Simulation summary

r²SCAN-L run on Rb4OBr2 [I4/mmm] finished: calculated energy band gap = 0.72 eV
LDA run on K2NiF4-type Ca2SiO4 [I4/mmm], (100) surface, 3.6 Å film finished: calculated energy band gap = 3.36 eV
HSE06 run on As2 Pd1 Y2 [P63mc, no. 186], (10-10) facet, 7.4 Å thick film finished: calculated energy band gap = 0.00 eV
HSE06 run on LaPdGeP [P4/nmm], (100) surface, 6.2 Å film finished: calculated energy band gap = 0.00 eV